First-principles data

Task: estimate the r2SCAN+rVV10 result for wurtzite-type GaN with gadolinium substituted on 33.3% of the cation sites ((0001) film, equibiaxial strain +1%, one SQS realization (Ga<sub>32</sub>Gd<sub>16</sub>N<sub>48</sub>), lowest unconstrained path found for polarization switching in 48 f.u.) (remark: not checked against measurements).
Answer: ferroelectric switching barrier 50.5 meV per formula unit

Task: estimate the rev-vdW-DF2 result for HCOOH(a) → HCO(a) + OH(a) on Ru(10-15) precovered with 8.9 × 10¹⁴ CO/cm² (supercell area of 1.35 nm²) (remark: this method missed its lab check on clean surfaces' barriers; the layer rearranges into a higher form than its reference, and a lower one may exist; the barrier may be too high, as the path starts above the reactants' lowest state; the search may have missed a lower arrangement of the layer).
Answer: E<sub>a</sub> from the adsorbed reactant 1.09 eV and transition-state energy relative to the separately adsorbed products 1.40 eV